Formula & Space group & Case & Theory & Remark & Result \\
\hline
C-type O$_{3}$Y$_{2}$ & - & defect pair of an O monovacancy and Hf incorporated on the Y sublattice, charge 0, spin 1/2, on the Y site with 6 O at a mean 2.28 Å, about C1 symmetry, nucleus: O with 4 Y at 2.23 to 2.31 Å, 2.31 Å from the atom with the most spin & r2SCAN on HSE06 geometries & - & quadrupole coupling eQVzz/h of ¹⁷O -1.16 MHz; net spin on the atom (in its Voronoi cell) 0.060 electrons \\
zircon-type O$_{4}$SiZr & - & O monovacancy, charge +1, spin 1/2, about Cs symmetry, nucleus: O with 1 Si at 1.66 Å and 2 Zr at 2.16 to 2.27 Å, 3.92 Å from the atom with the most spin & DD-PBE0 on HSE06 geometries & this charge is never the stable one; the sign means little, as η is near 1 & quadrupole coupling eQVzz/h of ¹⁷O 3.58 MHz \\
HfSiO4 & I41/amd & Ti on Hf's site, charge +1, spin 1/2, about C1 symmetry, nucleus: O with 1 Si at 1.61 Å, 1 Hf at 2.21 Å and 1 Ti at 2.23 Å, 2.5 Å from the atom with the most spin & r2SCAN on HSE06 geometries & - & quadrupole coupling eQVzz/h of ¹⁷O 4.20 MHz; net spin on the atom (in its Voronoi cell) 0.057 electrons \\
sapphire (Al$_{2}$O$_{3}$) & - & defect pair of N incorporated on the O sublattice and Ge incorporated on the Al sublattice, charge +1, spin 1/2, about C1 symmetry, nucleus: O with 4 Al at 1.85 to 1.99 Å, 2.73 Å from the atom with the most spin & r2SCAN on HSE06 geometries & - & quadrupole coupling eQVzz/h of ¹⁷O 2.28 MHz; net spin on the atom (in its Voronoi cell) 0.014 electrons \\
monoclinic HfO$_{2}$ & No. 14 & defect pair of Zr incorporated on the Hf sublattice and C incorporated on the O sublattice, charge +3, spin 1/2, on the O site with 3 Hf at a mean 2.08 Å, about C1 symmetry, nucleus: O with 1 C at 1.40 Å and 3 Hf at 2.19 to 2.60 Å, 1.4 Å from the atom with the most spin & r2SCAN on HSE06 geometries & - & quadrupole coupling eQVzz/h of ¹⁷O -7.95 MHz; net spin on the atom (in its Voronoi cell) 0.093 electrons \\
wurtzite ZnO & P63mc & Ir on Zn's site, charge +2, spin 1/2, about Cs symmetry, nucleus: O with 3 Zn at 2.01 to 2.03 Å and 1 Ir at 2.07 Å, 2.07 Å from the atom with the most spin & DD-PBE0 on HSE06 geometries & sensitive to the k-mesh & quadrupole coupling eQVzz/h of ¹⁷O -4.47 MHz; net spin on the atom (in its Voronoi cell) 0.011 electrons \\
baddeleyite (O$_{2}$Zr) & - & Pd incorporated on the Zr sublattice, charge +1, spin 1/2, about C1 symmetry, nucleus: O with 3 Zr at 2.05 to 2.21 Å, 2.76 Å from the atom with the most spin & DD-PBE0 on HSE06 geometries & a lower, rearranged state exists; the sign means little, as η is near 1 & quadrupole coupling eQVzz/h of ¹⁷O 1.18 MHz \\
anatase O$_{2}$Ti & No. 141 & Co incorporated on the Ti sublattice, charge -1, spin 2, about Cs symmetry, nucleus: O with 1 Co at 1.88 Å and 2 Ti at 1.92 to 1.97 Å, 1.88 Å from the atom with the most spin & r2SCAN on HSE06 geometries & - & quadrupole coupling eQVzz/h of ¹⁷O -2.15 MHz; net spin on the atom (in its Voronoi cell) 0.196 electrons \\
monoclinic Ga$_{2}$O$_{3}$ & - & defect pair of S incorporated on the O sublattice and In incorporated on the Ga sublattice, charge +1, spin 1/2, on the O site with 3 Ga at a mean 1.91 Å and the Ga site with 6 O at a mean 2.00 Å, about C1 symmetry, nucleus: O with 3 Ga at 1.89 to 2.09 Å, 2.39 Å from the atom with the most spin & HSE06 hybrid DFT & this charge is never the stable one; the sign means little, as η is near 1 & quadrupole coupling eQVzz/h of ¹⁷O 4.45 MHz; field-gradient asymmetry η 0.91 \\
MgO & - & defect pair of Sc incorporated on the Mg sublattice and Sc incorporated on the Mg sublattice, charge 0, spin 1, about D2h symmetry, nucleus: O with 5 Mg at 2.06 to 2.13 Å and 1 Sc at 2.17 Å, 2.17 Å from the atom with the most spin, mean of 4 alike & r2SCAN on HSE06 geometries & - & quadrupole coupling eQVzz/h of ¹⁷O -0.68 MHz; net spin on the atom (in its Voronoi cell) 0.032 electrons \\